Simulation summary

Calculations on an isolated O⁰–Ba⁰ atom pair (head-on approach along the lowest potential curve found, at the stated c.m. energy) with scalar-relativistic ωB97M-V (remark: not checked against measurements) yield a distance of closest approach (at 1 eV) of 1.432 Å, a distance of closest approach (at 3 eV) of 1.388 Å, a distance of closest approach (at 10 eV) of 1.284 Å, a distance of closest approach (at 30 eV) of 1.133 Å, a distance of closest approach (at 100 eV) of 0.925 Å and a distance of closest approach (at 300 eV) of 0.703 Å.